Calculated properties

LAK on r²SCAN geometries predicts that a Ga atom (neighbours O at 1.80, 1.86 and 1.87 Å; H at 1.60 Å; nearest metal In at 2.95 Å; 1.6 Å from the defect) at interstitial H (charge -1; as H on metal; nearest metals Ga at 1.6 Å, Zn at 1.8 Å, Zn at 2.9 Å, Zn at 3.2 Å and Zn at 3.3 Å) in InGaZnO$_{4}$ (amorphous) (remark: such values missed their lab check; a learned potential made the glass; the structure isn't a minimum in HSE06; usually not the lowest form at this charge) has a quadrupole coupling C_Q of ⁷¹Ga of 12.1 MHz and a field-gradient asymmetry η of 0.11.

LAK on r²SCAN geometries predicts that a Ga atom (bonded to 5 O; 2.69 Å from the defect) at an O vacancy (charge +2; the missing O was bonded to 3 Ga; nearest metals Ga at 2.2 Å, Ga at 2.3 Å, Ga at 2.7 Å, Ga at 3.3 Å and Ga at 3.8 Å) in Ga$_{2}$O$_{3}$ (amorphous) (remark: such values missed their lab check; a learned potential made the glass) has a quadrupole coupling C_Q of ⁷¹Ga of -7.7 MHz.

r²SCAN predicts that a Ga atom (bonded to 5 O; 2.42 Å from the defect) at interstitial H (charge +1; as a hydroxyl; nearest metals Ga at 2.4 Å, Zn at 2.5 Å, Ga at 2.5 Å, Ga at 2.8 Å and In at 2.9 Å) in amorphous In-Ga-Zn oxide (In:Ga:Zn = 2:2:1) (remark: such values missed their lab check; a learned potential made the glass; includes a lasting rearrangement of the glass) has a quadrupole coupling C_Q of ⁷¹Ga of 16.8 MHz and a field-gradient asymmetry η of 0.52.